We ran PBEsol on HSE06 geometries on Se at a substitutional site neighboring Ge at a substitutional site in diamond cubic Si (Fd-3m, cubic) (charge +1, spin 1/2, about C3v symmetry, nucleus: Si with 3 Si at 2.34 to 2.35 Å and 1 Se at 2.51 Å, 4.21 Å from the atom with the most spin, mean of 3 alike) (remark: probably depends on the cell's size) and found that its integrated spin magnetization in the atom's Voronoi volume is 0.087 electrons.
We ran harmonic transition-state theory on optB88-vdW//rev-vdW-DF2 on the reaction Cu(iPr-amd)* → Cu(CH3CH(CH2)NC(CH3)NCH(CH3)CH3)* + H* on Al-terminated θ-CuAl2(001) precovered with 2.7 CH3CH(CH2)CH3 per nm² (1.83 nm² cell, iPr-amd: N,N'-diisopropylacetamidinate) (remark: the same calculation in rev-vdW-DF2 missed its lab check on clean surfaces' barriers; the surface itself rearranges; counts from the reactant's rearranged layer; the search may have missed a lower arrangement of the layer; may be too fast, as any rise to the separated fragments isn't counted) and found that its base-10 logarithm of the reaction probability per incident gas molecule at 300 °C, if not blocked by the layer is 0.0.
We ran DFT-PBEsol on diffusion of the pair of substitutional Cl and a vacancy on Ni sites along the coincidence interface of NiAl(110) with O-terminated α-quartz SiO2(0001) (15:8 surface unit cells, twist angle 30°, in-plane strain in SiO<sub>2</sub> of 2.9% and 0.8%) (remark: the same calculation in r2SCAN missed its lab check; an idealized interface; a lower path may exist) and found that its activation energy for migration along [001] is 2.84 eV, its minimum migration barrier over directions, relative to the bulk value is 0.05 eV and its migration barrier in the easiest direction minus the bulk's, plus the segregation energy is -5.21 eV.
We ran hybrid DFT (HSE06) on Ge self-diffusion along the Σ9 (221)[1-10] symmetric tilt grain boundary in diamond-cubic Ge (defect charge state 0) (remark: not checked against measurements) and found that its Ge vacancy formation energy is 3.08 eV and its energy required to form a Ge self-interstitial is 2.80 eV.
We ran HSE06 on r2SCAN geometries on a Ga atom (bonded to 4 O; 3.61 Å from the defect) at an O vacancy holding two H (charge 0; as two H on metals; the missing O was bonded to 2 In, 1 Ga and 1 Zn; nearest metals In at 2.0 Å, Ga at 2.3 Å, Zn at 2.6 Å, In at 2.6 Å and Zn at 3.5 Å) in amorphous InGaZnO4 of low density (4.75 g/cm³) (remark: such values missed their lab check; a learned potential made the glass; includes a lasting rearrangement of the glass) and found that its ⁷¹Ga quadrupole coupling C_Q (eQV_zz/h) is 23.9 MHz.
When the reaction (CH3)2NNH2* → CH3N(CH2)NH2* + H* on Ir(111) precovered with 7.8 NH per nm² (1.03 nm² cell) is calculated with harmonic transition-state theory on RPBE//rev-vdW-DF2 (remark: the layer has a lower arrangement that the search missed; may be too fast, as any rise to the separated fragments isn't counted), the log10 k<sub>f</sub>(200 °C) in s⁻¹ is -6.3, the log10 k<sub>f</sub>(300 °C) in s⁻¹ is -3.0, the log10 k<sub>f</sub>(400 °C) in s⁻¹ is -0.6 and the base-10 logarithm of the reaction probability per incident gas molecule at 300 °C, if not blocked by the layer is -19.3.
When B(ads) on the W (110) facet (1.8 B atoms per nm², energetically preferred site) is calculated with rev-vdW-DF2 (remark: this method missed its lab check on pure metals), the boron adsorption energy ΔE<sub>ads</sub> referenced to BH<sub>3</sub>(g) − 3/2 H<sub>2</sub>(g) (negative values are exothermic) is -1.19 eV.
When the etch step (*Ge)(*Si)(*SiH)GeH + H(g) → (*Ge)(*SiH)GeH2 + *Si• (H• breaking the Ge-Si back bond, from the Ge side) on Si0.5Ge0.5(100)-(2×1), with one H on each dimer atom (at a site with one Ge that starts bonded to H at 1.54, Si at 2.40, Si at 2.46 and Ge at 2.44 Å, whose 2.40 Å bond breaks, 1.22 nm² cell) is calculated with r2SCAN+rVV10 (remark: one random arrangement of the alloy), the change Δp in the outward component of the cell's electric dipole moment from the starting surface to the final state with products adsorbed is -0.03 e Å.